Relaxed structures from a DFT study of these cases:
- bis(ethylcyclopentadienyl)ruthenium adsorbed on a full inhibitor layer of butylphosphonic acid (bound by BuPO3H2 + OH* → PC4H10O3* + H2O; 3.4 per nm²) on amorphous MoO3 with 4.1 OH per nm² (a model of molybdenum's native oxide)
- the reaction Ru(EtCp)2 → C14H17Ru* + H* (by C-H scission; Ru(EtCp)2 = bis(ethylcyclopentadienyl)ruthenium) at a full inhibitor layer of butylphosphonic acid (bound by BuPO3H2 + OH* → PC4H10O3* + H2O; 3.4 per nm²) on amorphous MoO3 with 4.1 OH per nm² (a model of molybdenum's native oxide)
- the reaction [C4H9O3P]H* + Ru(EtCp)2 → [C4H9O3P]Ru(EtCp)* + EtCpH (Ru(EtCp)2 = bis(ethylcyclopentadienyl)ruthenium) at a full inhibitor layer of butylphosphonic acid (bound by BuPO3H2 + OH* → PC4H10O3* + H2O; 3.4 per nm²) on amorphous MoO3 with 4.1 OH per nm² (a model of molybdenum's native oxide)
- bis(ethylcyclopentadienyl)ruthenium adsorbed on a full inhibitor layer of butylphosphonic acid (bound by BuPO3H2 + OH* → PC4H10O3* + H2O; 3.4 per nm²), less one molecule per cell, on amorphous MoO3 with 4.1 OH per nm² (a model of molybdenum's native oxide)
- the reaction Ru(EtCp)2 → C14H17Ru* + H* (by C-H scission; Ru(EtCp)2 = bis(ethylcyclopentadienyl)ruthenium) at a full inhibitor layer of butylphosphonic acid (bound by BuPO3H2 + OH* → PC4H10O3* + H2O; 3.4 per nm²), less one molecule per cell, on amorphous MoO3 with 4.1 OH per nm² (a model of molybdenum's native oxide)
- the reaction [C4H9O3P]H* + Ru(EtCp)2 → [C4H9O3P]Ru(EtCp)* + EtCpH (Ru(EtCp)2 = bis(ethylcyclopentadienyl)ruthenium) at a full inhibitor layer of butylphosphonic acid (bound by BuPO3H2 + OH* → PC4H10O3* + H2O; 3.4 per nm²), less one molecule per cell, on amorphous MoO3 with 4.1 OH per nm² (a model of molybdenum's native oxide)
- the reaction O-H* + Ru(EtCp)2 → O-Ru(EtCp)* + EtCpH (Ru(EtCp)2 = bis(ethylcyclopentadienyl)ruthenium) at a full inhibitor layer of butylphosphonic acid (bound by BuPO3H2 + OH* → PC4H10O3* + H2O; 3.4 per nm²), less one molecule per cell, on amorphous MoO3 with 4.1 OH per nm² (a model of molybdenum's native oxide)

They can include metastable forms and reference structures, such as a clean host or a free molecule. Learned potentials proposed many of the starting structures, and made any amorphous part.

A slab (C16H42Mo24O83P4), relaxed in r2SCAN+rVV10 with the first 43 atoms held:
169
Lattice="13 0 0 -6.5 11.2583 0 0 0 30" pbc="T T F"
O -2.151 4.494 6
O -0.95 9.185 7.229
O 8.567 1.091 7.396
Mo -2.117 4.834 7.626
O -1.539 6.527 7.747
O 6.435 5.624 7.984
O 9.152 5.327 8.115
O -0.499 4.087 8.322
O 10.257 3.019 8.43
O 5.813 8.746 8.506
O 2.169 2.164 8.592
O 3.189 4.625 8.637
Mo -1.074 8.255 8.609
O 0.763 7.199 8.722
Mo 8.963 1.84 8.828
O 2.924 8.847 8.979
O 7.749 3.328 9.081
Mo 7.602 5.463 9.164
O -2.623 8.65 9.317
O 4.824 2.537 9.488
Mo 2.947 3.269 9.6
O 0.022 9.267 9.84
O 9.829 0.616 9.915
O -0.38 1.605 9.937
O 7.693 7.056 9.885
Mo 1.635 8.255 9.87
Mo -0.291 3.282 9.985
O -5.095 9.765 10.029
O 7.378 1.193 10.089
Mo 6.277 8.704 10.109
O -2.503 11.09 10.23
Mo 6.331 2.698 10.397
O 1.331 3.843 10.587
O 6.424 4.612 10.554
O -1.199 6.78 10.633
O 5.244 7.024 10.683
O 5.21 9.742 10.908
Mo -3.538 9.984 10.949
O 9.081 5.018 10.977
O -1.529 3.874 11.064
O 2.178 7.141 11.236
O 3.85 4.557 11.278
O 2.118 9.838 11.312
O 2.993 2.044 11.464
Mo 9.046 0.251 11.641
O 9.067 2.432 11.683
Mo 4.912 5.753 11.876
O -2.692 8.593 11.995
O 5.989 2.475 12.063
Mo 9.667 4.017 12.291
Mo -1.498 7.229 12.262
O -4.093 10.87 12.362
O 7.114 8.277 12.459
O 10.321 0.177 12.714
O 0.23 7.75 12.687
O 7.554 0.563 12.845
O -2.135 5.744 12.907
Mo 2.699 1.664 13.144
O 6.12 5.104 13.068
O 1.556 5.252 13.11
O 3.856 6.593 13.087
Mo 1.884 6.882 13.138
O 0.835 1.929 13.184
O 11.182 3.102 13.349
O 4.63 0.718 13.463
O 8.669 4.337 13.682
Mo 6.261 1.228 13.936
O 3.304 3.031 13.915
Mo 7.02 8.428 14.186
O 2.583 8.413 14.342
Mo -0.475 2.553 14.402
O -1.714 7.802 14.421
O 5.884 9.729 14.645
O 6.361 2.912 14.658
H -2.076 10.247 14.828
O 2.467 0.617 14.935
O 6.556 6.837 14.876
O -4.411 8.804 14.883
Mo 6.346 4.826 14.983
O 1.02 6.808 15.015
O 0.429 3.712 15.228
O 6.568 0.237 15.289
O 12.176 1.136 15.398
P 1.81 7.997 15.629
O 4.859 4.917 15.726
H 0.66 9.941 15.737
O -2.286 9.974 15.734
O -2.089 3.745 15.822
O 3.528 10.642 15.911
O -3.429 6.295 16.029
Mo -2.491 7.889 15.968
O 0.951 9.133 16.222
O 7.521 4.788 16.305
Mo 5.168 10.552 16.382
Mo -4.001 10.916 16.433
Mo 9.548 4.407 16.603
H 3.856 7.505 16.654
O -5.711 10.8 16.799
O 8.689 2.646 16.853
H 8.867 0.094 16.974
H 2.636 6.284 16.971
C 2.815 7.364 16.959
H 5.996 2.105 17.095
O -1.283 7.587 17.09
O 5.314 9.073 17.19
O -3.688 9.005 17.433
H 0.175 2.55 17.456
O 3.151 0.644 17.642
O 8.254 0.334 17.703
H 0.871 4.77 17.873
O 11.428 0.441 17.954
P 8.106 1.851 18.075
C 6.333 2.111 18.134
O 10.01 4.631 18.199
C 2.584 7.975 18.341
H 2.754 9.054 18.307
C 0.047 2.902 18.48
H 4.839 3.594 18.516
H 5.908 1.21 18.588
H -0.993 3.239 18.564
H 6.467 4.227 18.615
H 1.538 7.837 18.637
C 0.96 4.099 18.733
H 2.005 3.764 18.761
H 8.42 6.796 18.827
C 5.847 3.361 18.877
P -3.721 8.95 19.027
H 1.203 1.174 19.145
H -2.845 6.775 19.11
H 4.547 7.491 19.055
P 11.92 0.589 19.42
C 0.297 1.72 19.425
O 8.771 2.203 19.365
H 3.347 6.251 19.367
C -3.783 7.227 19.443
C 3.51 7.335 19.368
O -2.289 9.422 19.52
O -4.799 9.805 19.57
H -2.222 10.385 19.569
H 9.923 1.59 19.843
H 6.75 10.153 19.807
C 0.605 4.856 20.007
H -0.424 5.222 19.955
O 5.815 10.481 20.023
H 1.258 5.717 20.157
O 10.776 1.127 20.276
C 5.813 3.196 20.392
H 0.41 2.039 20.466
H 8.209 4.964 20.522
H 5.212 2.311 20.635
H 6.822 2.995 20.759
H 4.187 4.578 20.786
H 5.784 5.32 20.84
C 3.301 7.899 20.765
H 3.519 8.968 20.788
H 0.689 4.228 20.897
H 9.902 5.001 20.921
C 8.963 6.939 20.923
C 5.224 4.414 21.089
H 2.269 7.759 21.098
C 8.935 5.438 21.191
H 8.012 7.391 21.223
H -3.26 7.412 21.532
H 3.955 7.412 21.491
H 5.241 4.301 22.174
C 8.598 5.111 22.638
H 8.571 4.033 22.8
H 7.623 5.518 22.916
H 9.34 5.533 23.32

A slab (C23H50Mo24O83P4Ru), relaxed in r2SCAN+rVV10 with the first 43 atoms held:
185
Lattice="13 0 0 -6.5 11.2583 0 0 0 32.5" pbc="T T F"
O -2.151 4.494 6
O -0.95 9.185 7.229
O 8.567 1.091 7.396
Mo -2.117 4.834 7.626
O -1.539 6.527 7.747
O 6.435 5.624 7.984
O 9.152 5.327 8.115
O -0.499 4.087 8.322
O 10.257 3.019 8.43
O 5.813 8.746 8.506
O 2.169 2.164 8.592
O 3.189 4.625 8.637
Mo -1.074 8.255 8.609
O 0.763 7.199 8.722
Mo 8.963 1.84 8.828
O 2.924 8.847 8.979
O 7.749 3.328 9.081
Mo 7.602 5.463 9.164
O -2.623 8.65 9.317
O 4.824 2.537 9.488
Mo 2.947 3.269 9.6
O 0.022 9.267 9.84
O 9.829 0.616 9.915
O -0.38 1.605 9.937
O 7.693 7.056 9.885
Mo 1.635 8.255 9.87
Mo -0.291 3.282 9.985
O -5.095 9.765 10.029
O 7.378 1.193 10.089
Mo 6.277 8.704 10.109
O -2.503 11.09 10.23
Mo 6.331 2.698 10.397
O 1.331 3.843 10.587
O 6.424 4.612 10.554
O -1.199 6.78 10.633
O 5.244 7.024 10.683
O 5.21 9.742 10.908
Mo -3.538 9.984 10.949
O 9.081 5.018 10.977
O -1.529 3.874 11.064
O 2.178 7.141 11.236
O 3.85 4.557 11.278
O 2.118 9.838 11.312
O 2.968 2.066 11.489
Mo 9.023 0.258 11.636
O 9.055 2.439 11.669
Mo 4.925 5.745 11.867
O -2.676 8.605 11.999
O 5.986 2.479 12.06
Mo 9.683 4.008 12.282
Mo -1.485 7.24 12.262
O 7.174 8.233 12.383
O -4.107 10.864 12.362
O 10.314 0.199 12.687
O 0.245 7.755 12.686
O 7.542 0.569 12.868
O -2.133 5.763 12.913
O 6.15 5.105 13.053
O 1.59 5.211 13.067
O 3.866 6.59 13.068
Mo 1.89 6.842 13.138
Mo 2.665 1.643 13.154
O 0.813 1.861 13.204
O -1.782 3.097 13.289
O 4.581 0.765 13.402
O 8.718 4.304 13.712
Mo 6.206 1.222 13.92
O 3.229 2.997 13.979
Mo 7.024 8.457 14.094
Mo -0.496 2.537 14.421
O 5.778 9.683 14.39
O -1.704 7.807 14.472
O 2.603 8.195 14.508
O 6.349 2.899 14.641
O 6.683 6.848 14.839
O -4.445 9.023 14.791
Mo 6.401 4.851 14.962
O 0.864 6.705 14.953
O 2.454 0.575 15.074
O 0.495 3.633 15.241
O 6.389 0.156 15.253
O 12.163 1.073 15.345
H -1.673 10.249 15.5
O 3.298 10.839 15.469
H 0.666 9.825 15.602
O -1.996 3.597 15.723
O 4.916 4.972 15.705
P 1.655 7.81 15.686
O -3.37 6.141 15.878
Mo -2.464 7.75 16.026
O -2.309 9.793 16.074
Mo 4.855 10.487 16.08
O 0.85 9.048 16.17
O 7.568 4.737 16.289
Mo 9.607 4.278 16.45
Mo -4.203 10.642 16.367
O 8.721 2.541 16.636
O -5.928 10.511 16.648
H 8.658 0.083 16.693
O 4.716 8.912 16.675
H 5.989 2.586 16.921
H 3.437 6.937 16.922
O -1.267 7.352 17.136
C 2.383 7.115 17.154
H 1.906 6.136 17.266
O -4.007 8.555 17.296
O 8.081 0.299 17.459
O 11.144 0.163 17.741
H -0.286 2.248 17.745
O 2.941 0.096 17.837
P 8.043 1.821 17.859
C 6.308 2.291 17.921
H 5.742 1.382 18.148
O 10.046 4.478 18.052
H 2.65 8.947 18.285
C 2.232 7.947 18.428
O 6.734 8.058 18.399
H 4.028 4.082 18.468
H 0.443 4.351 18.53
H 6.423 4.337 18.633
H 1.168 8.077 18.647
H -0.065 10.451 18.649
H 8.608 6.029 18.666
P -4.777 8.317 18.67
C -0.371 2.403 18.823
H 6.104 8.796 18.827
H -1.403 2.721 19.007
C 6.013 3.375 18.961
H 0.813 0.598 19.149
O 8.712 2.083 19.163
H 1.606 3.199 19.16
C 0.565 3.532 19.247
H 4.056 2.528 19.274
C 4.523 3.521 19.268
P 5.043 11.172 19.254
C 8.861 6.818 19.374
H -3.047 6.858 19.422
H 4 7.217 19.389
C -0.104 1.061 19.521
O -4.59 9.534 19.546
O 5.342 9.741 19.539
C -0.665 10.402 19.546
C 2.925 7.264 19.596
Ru -2.786 10.529 19.597
H 9.71 1.094 19.716
H 2.571 6.229 19.661
H -1.149 8.214 19.658
H 6.551 3.128 19.883
O 10.336 0.388 20.107
C -1.245 9.2 20.091
H 5.753 1.257 20.29
C 5.47 0.223 20.395
H 8.645 4.377 20.505
H -0.004 1.171 20.605
C 4.3 4.195 20.616
H 4.747 5.192 20.641
H 7.154 6.429 20.622
C 0.284 4.05 20.652
H -0.759 4.366 20.736
C 8.242 6.481 20.732
H 3.24 4.301 20.849
H 0.914 4.909 20.899
C 2.68 7.987 20.912
H 3.05 9.012 20.863
H 1.612 8.02 21.146
C 8.769 5.153 21.267
C -1.96 9.55 21.278
H 0.46 3.287 21.414
H 4.762 3.608 21.416
H 9.849 5.236 21.435
H 8.439 7.286 21.448
C -1.874 10.97 21.444
H 3.188 7.486 21.739
H -2.547 8.881 21.891
H 3.613 1.455 22.087
H 6.999 4.616 22.392
C 4.011 0.533 22.525
C 8.074 4.732 22.553
H 8.462 3.78 22.919
H -3.336 11.252 22.956
H 5.869 1.443 23.193
H 8.209 5.476 23.342
C 5.032 0.882 23.613
H -1.066 11.237 24.074
H 4.571 1.49 24.392
